Pt2CuIn (I4/mmm) | DFT-r2SCAN | electronic DOS in a window of about ±0.2 eV centered on the Fermi energy: 0.267 states/eV per atom | average Fermi velocity: 9.998 10⁵ m/s
(1 1 0) RhCo4Al5 surface (P4/mmm), 8.1 Å slab | DFT-PBEsol | electronic DOS in a window of about ±0.2 eV centered on the Fermi energy: 0.669 states/eV per atom
La4Y4Sc (I4/mmm), (001) surface, 7.6 Å film | DFT-HSE06 | electronic DOS in a window of about ±0.2 eV centered on the Fermi energy: 1.503 states/eV per atom
Rh3In4 (R-3m), (10-11) surface, 11.5 Å film | DFT-r2SCAN | electronic DOS in a window of about ±0.2 eV centered on the Fermi energy: 0.602 states/eV per atom